DFT results

ytterbium selenide YbSe2 (P4/nmm, no. 129) | r2SCAN | mean Bader basin volume V_Bader of Yb: 15.1 Å^3 | mean Bader basin volume V_Bader of Se: 26.5 Å^3